DFT results

## BaSrSn2N4 (I-4), +1% uniaxial strain along [110], other dimensions held
DSH+SOC results
theoretical energy gap: 2.6 eV

## wurtzite-kesterite copper zinc silicon sulfide
PET-OMat-S (machine-learned potential) results
remark: without LO-TO splitting
highest optical phonon frequency at Γ: 490 1/cm

## Cs2Pb2I5Br (Amm2)
BEEF-vdW results
formation enthalpy: -1.3 eV atom⁻¹

## AgHg2InS4 (I-42m), +3% uniaxial strain along [001], other dimensions held
r2SCAN+SOC results
strain energy per atom: 4.830 meV per atom
uniaxial tensile stress (negative in compression): 2.026 GPa

## hcp cobalt, -1% [11̄00] uniaxial strain
PBEsol results
⟨ε_⊥⟩: 0.305 %

## Ba₆MgZnO₈ (R32)
HSE06 results
theoretical energy gap: 3.5 eV

## W₂Ti (Cmmm)
OFR2 results
mean density of states in a window of roughly ±0.2 eV centred on E_F: 1.133 states/eV per atom

## MgZnO₂ (I4₁/amd), 7.5 GPa
LDA results
volume: 9 A^3/atom

## La2AgC (R-3m)
HISS results
volume: 25 A^3/atom

## V₂W₃C₂N₃ (P6̄m2)
r2SCAN results
volume: 10 A^3/atom

## Mg2ScSn (P4/mmm)
LAK results
mean density of states in a window of roughly ±0.2 eV centred on E_F: 0.336 states/eV per atom
average v_F: 7.194 10⁵ m/s

## MgAlIn₂ (I4̄m2), (001) biaxial strain, ε_∥ = +3%, ε_⊥ = 0
HSE06 results
remark: without LO-TO splitting
highest optical phonon frequency at Γ: 176 1/cm

## InGa₃P₃Sb (R3m)
GFN1-xTB (tight binding) results
softest optical mode frequency at q = 0 (negative if unstable): 32.97 1/cm

## Ta₃Al₂ (P4/mbm)
EAM (force field) results
remark: without LO-TO splitting
highest optical phonon frequency at Γ: 386 1/cm

## GeSnS₂ (Amm2)
rVV10 results
electron effective mass m*: 0.22 m_0

## Nb₂Ru (I4/mcm)
MACE-MPA-0 (machine-learned potential) results
softest optical mode frequency at q = 0 (negative if unstable): 56.10 1/cm

## BaSrBi₂S₅ (Cm)
r2SCAN results
formation enthalpy: -1.3 eV atom⁻¹

## K₃InBr₄ (I4/mmm), (001)-plane biaxial strain: +1.2%
r2SCAN+SOC results
volume: 37 A^3/atom

## SiSe₂ (silicon diselenide) (I4̄2d)
vdW-DF3-opt1 results
theoretical energy gap: 2.4 eV
lab value: SiSe2 (phase not stated): band gap 2.4 eV

## MgSc₂GeO₆ (P3̄m1), (0001)-plane biaxial strain: +1.6%
M05-2X results
theoretical energy gap: 3.5 eV

## KAuH₂ (R3̄m)
PBEsol results
formation enthalpy: -0.2 eV atom⁻¹

## K₂InBiI₄Br₂ (P1)
HSE06 results
volume: 45 A^3/atom

## SrIn₂S₄ (strontium indium sulfide) (I422)
PBEsol results
theoretical energy gap: 2.1 eV

## Sr2LuSbO6 (C2/m)
HSE06 results
theoretical energy gap: 5.5 eV

## SnGe₆Si (I4̄), (001)-plane biaxial strain: +1%
GFN1-xTB (tight binding) results
remark: without LO-TO splitting
highest optical phonon frequency at Γ: 300 1/cm

## CaLu₂O₄ (Cmcm)
r2SCAN results
theoretical E_g^dir: 3.695 eV

## AlPS₂Se₂ (P1)
PET-MAD-S 1.6 (machine-learned potential) results
softest optical mode frequency at q = 0 (negative if unstable): 75.51 1/cm

## BaZnIn₃ (I4mm)
HSE06 results
volume: 28 A^3/atom

## CaPdNiP₂ (F222)
PBEsol results
theoretical energy gap: 0.0 eV

## NaCaLaBr₆ (P3)
PBEsol results
remark: doubtful
harmonic mean of the directional hole effective masses: 0.835 m_0

## W4GaGeC2 (P-6m2)
PBEsol results
compression modulus: 240 GPa

## HfRuVN₃ (Imm2)
PBEsol results
volume: 11 A^3/atom